4H-SiC (P63mc), substitutional Sc impurity at the Si site neighboring a substitutional Mg impurity at the Si site, 4H polytype, charge 0, spin 3/2, on the hexagonal site of Si and the quasi-cubic site of Si, about Cs symmetry, nucleus: Sc with 4 C at 2.10 to 2.15 Å, part of the defect, 2.1 Å from the atom with the most spin by hybrid DFT (HSE06) (remark: not checked against measurements; the ground state is unsure) -> CQ(⁴⁵Sc) 9.48 MHz, EFG asymmetry parameter η 0.50
hexagonal V2AlC (P63/mmc), diffusion of interstitial Pd by PBEsol on r²SCAN geometries (remark: not checked against measurements) -> migration barrier within the (001) plane 0.44 eV, upper bound on the migration barrier for three-dimensional diffusion 9.25 eV, solution energy at the highest saddle point, relative to bulk Pd 2.46 eV
a-InGaZnO (In:Ga:Zn = 10:1:1), O atom (bonded to 3 In; to 3 In and 1 Ga without the defect; 2.55 Å from the defect) at interstitial H (charge +1; as a hydroxyl; nearest metals Ga at 2.4 Å, In at 2.6 Å, In at 2.8 Å, In at 2.9 Å and Zn at 3.2 Å) by DFT (r2SCAN) (remark: not checked against measurements; a learned potential made the glass; includes a lasting rearrangement of the glass; without the cell's charged background, about 0.2 eV higher per unit of positive charge; with the core hole its sign may differ) -> O 1s BE shift (initial state only) vs. mean O BE of the defect-free film -0.58 eV, initial-state O 1s core-level binding energy shift relative to the same atom in the defect-free structure -0.83 eV
Janus monolayer SiGeTe2 of SnS type with Si–Te in the top sublayer and Ge–Te in the bottom sublayer, coherent reversal path at constant lattice by DFT (r2SCAN) (remark: not checked against measurements; the gap closes away from the polar form, so it's sensitive to the k-mesh) -> activation barrier for polarization switching 166.54 meV per 4-atom cell
bixbyite In2O3 (Ia-3), substitutional N impurity at the O site neighboring a substitutional Hf impurity at the In site, energetically preferred configuration in each charge state by DD-r²SCAN (remark: the pair may not be bound; not checked against measurements) -> lowest principal value of the elastic dipole tensor for q = +2, EF = E_VBM (positive = expansive) -0.3 eV, middle eigenvalue of the elastic dipole tensor, charge state +2, EF at the valence band maximum (positive for lattice expansion) 4.5 eV, highest principal component of the elastic dipole tensor, P_max (charge state +2, Fermi level at the valence band maximum, positive for expansion of the host) 8.8 eV
C-type Sc2O3, substitutional Ba impurity at the Sc site, lattice site of multiplicity 8 and Wyckoff letter a, bonded to 6 O, bond lengths averaging 2.12 Å by DFT (r2SCAN) -> closest barium–oxygen distance, charge state +1 2.46 Å, displacement of Ba from the lattice site in charge state +1 0.50 Å, closest barium–oxygen distance, charge state 0 2.44 Å, displacement of Ba from the lattice site in charge state 0 0.49 Å, closest barium–oxygen distance, charge state -1 2.45 Å, displacement of Ba from the lattice site in charge state -1 0.47 Å
a-InGaZnO (In:Ga:Zn = 3:2:1), Ga atom (neighbours O at 1.87, 1.90, 1.93, 1.97 and 1.98 Å; nearest metal In at 2.98 Å; 2.38 Å from the defect) at interstitial H (charge +1; as a hydroxyl; nearest metals Ga at 2.4 Å, In at 2.6 Å, Ga at 2.7 Å, Ga at 3.1 Å and Ga at 3.2 Å) by LAK on r²SCAN geometries (remark: such values missed their lab check; a learned potential made the glass; includes a lasting rearrangement of the glass; the sign means little, as η is near 1) -> ⁷¹Ga quadrupole coupling constant (C_Q) 13.8 MHz, EFG asymmetry parameter η 0.94
a-InGaZnO (In:Ga:Zn = 1:4:1), O atom (bonded to 3 Ga at 1.84 to 1.97 Å), pristine, quenched model 7 by HSE06 on r²SCAN geometries (remark: such values missed their lab check; a learned potential made the glass) -> C_Q (e²qQ/h) of ¹⁷O 4.89 MHz
zincblende Zn0.67Mg0.33O with 4.17% Sr cation substitution, fully relaxed, single Zn30Mg16Sr2O48 SQS by DFT-PBEsol (remark: not checked against measurements) -> lattice parameter a 4.589 Å
elementary step RuOF4* → RuF4* + O* on F-covered Ru(0001) with 11.8 preadsorbed F atoms per nm², lateral cell area: 1.02 nm² by harmonic transition-state theory on RPBE//rev-vdW-DF2 (remark: may be too fast, as any rise to the separated fragments isn't counted) -> log10 of the reactive sticking probability at 300 °C, assuming no blocking by the layer -38.0
a-SiBCN containing 8 at.% H (Si28B24N54C8H10 cell), reaction Si-N + CH3OH → Si-OCH3 + H-N of one molecule with one Si-N bond, attack at the Si of one SiN4 unit, 1.75 Å bond taken as typical, leaving N shared by 3 Si at 99° and 125° to this bond by transition-state theory on r²SCAN+rVV10 (remark: not checked against measurements; the glass is a bond-switching model; other bonds change too; this glass's gap and easiest reactions may be those of defects; may be several orders of magnitude too high; the attacked bond doesn't fully break; no tunnelling or back reaction) -> decadic logarithm of the rate coefficient in s⁻¹ for a molecule in the site neighbouring the bond at 25 °C -54.7, log10(r/s⁻¹) for the per-bond rate r at 25 °C and an equilibrium gas pressure of 1 bar -54.7
amorphous InGaZnO4 surface with 6.9 OH groups per nm², band of the antisymmetric Mo-O stretch of O bonded to Ga and Mo (mixed with the Ga-O stretch of O bonded to Ga and Mo; one mode per cell) at the reacting site after the step O-H* + O-MoO2Cl* → (O)2MoO2* + HCl (earlier: MoO2Cl2 binds at O-H and loses Cl as HCl), A_cell = 1.2 nm² by DFT-PBEsol (remark: not checked against measurements; one small patch, and a learned potential made the glass; the product may have lower forms) -> IR band intensity per simulation cell (electric field along the surface normal) 11 km/mol
α-cristobalite SiO2(101) with 4.9 single silanols per nm², band of the Mo-N stretch of N bonded to two C and Mo (3 modes per cell) at the reacting site after the step O-H* + Mo(NMe2)4 → O-Mo(NMe2)3* + HNMe2, 1.6 nm² cell by r²SCAN+rVV10 (remark: not checked against measurements; the product may have lower forms; less sure, as it couples to atoms that were held) -> IR band intensity per simulation cell (electric field along the surface normal) 12 km/mol
amorphous oxide of In and Ga in the atomic ratio 1:2, O atom (bonded to 1 In and 2 Ga; 2.90 Å from the defect) (the higher in shift of 2 such) at an O vacancy holding two H (charge 0; as two H on metals; the missing O was bonded to 2 In and 1 Ga; nearest metals Ga at 1.9 Å, Ga at 2.7 Å, In at 2.9 Å, Ga at 3.2 Å and In at 3.3 Å) by DFT (r2SCAN) (remark: not checked against measurements; a learned potential made the glass; with the core hole its sign may differ) -> O 1s BE shift (initial state only) vs. mean O BE of the defect-free film 0.23 eV, initial-state O 1s core-level binding energy shift relative to the same atom in the defect-free structure -0.10 eV
cubic GaP, P on the Ga site, net magnetization 0 μB (q = 0), 1 μB (q = -1) by hybrid DFT (HSE06) -> (0/-1) defect level above the top of the valence band 1.99 eV, (0/-1) defect level below the bottom of the conduction band 0.26 eV
hafnon (HfSiO4), substitutional P impurity at the Si site neighboring a substitutional La impurity at the Hf site, energetically preferred configuration in each charge state by DFT (r2SCAN) (remark: the supercell may bias an open shell's anisotropy; not checked against measurements) -> strain derivative of the defect formation energy, dE_f/dε, for biaxial tension in the (001) plane, q = +1, EF at the VBM -329 meV/%, rate of change of the formation energy with uniaxial-stress tensile strain along [100], q = +1, Fermi energy at the valence band edge, lowest value over orientations -170 meV/%, maximum strain derivative of the defect formation energy over orientations, uniaxial tension along [100], charge state +1, Fermi level at the VBM -142 meV/%